We ran LDA on Ru6CoRhAl8 (Cmmm) (remark: doubtful: it includes the strain energy of another functional's geometry) and found that its formation energy referenced to the I4/mmm phases of Ru3CoAl4 and Ru3RhAl4 is 1.036 meV atom⁻¹.